Simulation summary

| compound | space group | method | density of states within about 0.2 eV of the Fermi energy [states/eV per atom] |
|---|---|---|---|
| HfSnPtTe6 | P3m1 | HSE06+D3(BJ) | 0.193 |